First-principles data

V4GaSiN2 (P-6m2), Mn substituting for V (site 1 of 2), 1 in 16; DFT-PBEsol (remark: doubtful: two programs disagree under PBEsol); net μ_spin per cell: 2.257 μB; largest on-site spin moment: 1.743 μB
V3Cu2(001) surface (I4/mmm, no. 139), 13.7 Å thick layer; DFT-PBEsol; work function φ: 4.7 eV
ZrCo2Ni4 (I4/mmm, no. 139); EAM (force field); C44: 36.55 GPa; ν (Hill average): 0.359; aggregate compressional wave velocity VP: 5.172 km/s; vt (polycrystal): 2.426 km/s; elastic Debye temperature θD: 353.7 K
LaBiO4 (C2/c, no. 15); DFT-r2SCAN; electron band mass: 0.42 m_e
Sr2AlBiO6 (P2_1/c, no. 14), neutral O monovacancy (site 3 of 3), 40-site supercell, all Δμ = 0 relative to the elemental phases; r2SCAN+D3(BJ)-ATM (remark: doubtful: it includes the strain energy of another functional's geometry); formation energy: 2.2 eV
Li6CuB4O10 (P1, no. 1), neutral Cu on the B site (site 2 of 4), supercell size: 42 atoms; DFT-PBEsol; average displacement of first-nearest-neighbor atoms away from the defect site: 0.312 Å; maximum atomic displacement in the host lattice: 0.704 Å
TiSn3S5Se3 (Pm); r2SCAN+D3(BJ); cell parameter a: 6.408 Å; lattice parameter b: 3.660 Å; lattice parameter c: 11.99 Å
Zr3AlC2 MAX phase (P6_3/mmc, no. 194), O-for-C substitution, x_O = 25%; DFT-r2SCAN; DOS near EF (about ±0.4 eV): 0.344 states/eV per atom